H-covered Si(110), reaction Si2H6(g) + H* → Si2H5* + H2(g) (exchange with a surface group; the molecule's Si atom gives one of its own H atoms to the leaving group, and takes the surface's) at a surface Si atom, 1.25 nm² cell by transition-state theory on rev-vdW-DF2//r²SCAN+rVV10 (remark: not checked against measurements) → log10 r (r in s⁻¹ per free site), from the gas phase at 1 Torr and 400 °C -9.5, log10 r (r in s⁻¹ per free site), from the gas phase at 1 Torr and 600 °C -6.4, log10 r (r in s⁻¹ per free site), from the gas phase at 1 Torr and 800 °C -4.3, log10 r (r in s⁻¹ per free site), from the gas phase at 1 Torr and 1000 °C -2.9, lg(k/s⁻¹), adsorbed state → TS, at 400 °C -1.3